First-principles data

Task: estimate the r2SCAN+rVV10 result for SnNi8As2 in No. 2 (remark: doubtful: it includes the strain energy of another functional's geometry).
Answer: ΔE_f -0.2 eV per atom

Q: What does MACE-MPA-0 (machine-learned potential) give for InSbO3 in No. 160?
A: The ΔE_f is -1.5 eV per atom.

Task: estimate the SCAN+rVV10 result for AtBr3 in No. 36.
Answer: ΔE_f -0.5 eV per atom

Q: What does PET-MAD-S 1.6 (machine-learned potential) give for ordered Fr4Hf0.5Zr0.5Te4 in No. 38?
A: The ΔE_f is -1.2 eV per atom.